Computed values

crystal; symmetry; case; functional; formation energy [eV per atom]
CuGeAsS; R3m, #160; -; r²SCAN; -0.3
BeTe; R-3m, #166; -; r2SCAN+rVV10; -0.3
Cu3Sb0.625As0.375S4; I-42m; random alloy; r²SCAN; -0.3
CrAs; P6₃/mmc, #194; -; r²SCAN; -0.4
Pb₀.₂₃₃La₀.₇₆₇Se; Fm-3m, #225; chemically disordered alloy; r2SCAN+rVV10; -1.8
Sn₀.₆₂₅Rh₀.₃₇₅S; Pnma, #62; chemically disordered alloy; r2SCAN+rVV10; -0.4
V₁.₇₅In₀.₂₅O₃; C2/c, #15; chemically disordered alloy; r2SCAN+U; -2.4
Sc2S2BrCl; Pmm2; -; r2SCAN+rVV10; -2.2